With PBEsol, we obtain for the (010) surface of Sb2SeTe2 (C2/m) (6.3 Å film) a surface energy of 0.36 J/m².

With PET-OMAD-S (machine-learned potential), we obtain for a (001) slab of SrSi2 (strontium disilicide) (P4132) (6.6 Å thick layer) a surface energy of 0.83 J/m².

Calculations on the CdCuGe (010) surface (Ima2) (9.5 Å thick layer) with PBEsol yield a surface energy of 1.02 J/m².

With WC, we obtain for the GaIn2P3 (100) surface (I-4m2) (6.1 Å thick layer) a surface energy of 0.79 J/m².